Simulation summary

## PdFe3 [Fm-3m]
r²SCAN results
bulk elastic modulus: 179 GPa

## SbS2F6 [P-1]
r2SCAN+rVV10 results
ΔHf: -1.9 eV atom⁻¹

## LiGaAl2As2Se2 [Pmc21]
r²SCAN results
ΔHf: -0.9 eV atom⁻¹

## AgPtC [P-1]
r²SCAN results
volumetric mass density: 12.06 g/cm³
energy relative to competing phases: 90 meV atom⁻¹
cohesive energy: 5.35 eV atom⁻¹
D(EF): 0.30 per eV per atom

## Co2SbTe [P-6m2]
r²SCAN results
volumetric mass density: 8.34 g/cm³
energy relative to competing phases: 114 meV atom⁻¹
cohesive energy: 3.59 eV atom⁻¹
D(EF): 0.52 per eV per atom

## AlMn3B [P63/mmc]
r²SCAN results
magnetization M: 1.8 μB per atom

## NiCaN2 [P4/mmm]
r²SCAN results
volume: 14 A^3/atom

## Ni2BeB3 [P63/mmc]
r²SCAN results
calculated band gap: 0.0 eV

## Al3IrMo [P213]
r²SCAN results
ΔHf: -0.3 eV atom⁻¹

## AuNi3H [Pm-3m]
r²SCAN results
volume: 10 A^3/atom

## Ti4W2N7 [P-3m1], no spin
r²SCAN results
volumetric mass density: 8.16 g/cm³
cohesive energy: 6.48 eV atom⁻¹
D(EF): 0.348 per eV per atom

## Fe2SiO3Se [I4/mmm]
r2SCAN+rVV10 results
site magnetic moment (max.): 3.23 μB
spontaneous magnetization: 0.00 T
ferromagnetic stabilization energy relative to the lowest competing magnetic order: -103 meV per magnetic atom

## ZnAu6Mn [Cm]
r²SCAN results
volumetric mass density: 16.07 g/cm³
energy relative to competing phases: 19 meV atom⁻¹
cohesive energy: 3.33 eV atom⁻¹
D(EF): 0.26 per eV per atom

## SnPd3O5 [P2/m]
r2SCAN+rVV10 results
volumetric mass density: 7.79 g/cm³
energy relative to competing phases: 46 meV atom⁻¹
cohesive energy: 4.46 eV atom⁻¹
D(EF): 0.11 per eV per atom

## ZrNbO4 [I41md]
r²SCAN results
volume: 12 A^3/atom

## Ni2TlTe3 [P-3m1]
PBEsol+DMFT at 600 K with a fixed double counting, paramagnetic results
gap in the paramagnetic DMFT spectral function: 0.0 eV
m*/m_band (DMFT): 1.20
γ_DMFT per f.u.: 4.9 mJ/(mol K²)
maximum instantaneous local moment along a single axis (DMFT): 1.01 μB
largest PM-state long-lived site magnetic moment along one axis calculated with DMFT: 0.00 μB